With HSE06 hybrid DFT, we obtain for F(i)–C(i) in silicon (charge 0, spin 1/2, about Cs symmetry, nucleus: Si with 4 Si at 2.34 to 2.36 Å, 3.32 Å from the atom with the most spin, mean of 2 alike) (remark: sensitive to the k-mesh; the isotropic part lacks core polarization) a Si-29 contact hyperfine constant of -28.2 MHz and a ²⁹Si dipolar hyperfine coupling T (A∥ = a_iso + 2T) of -4.21 MHz.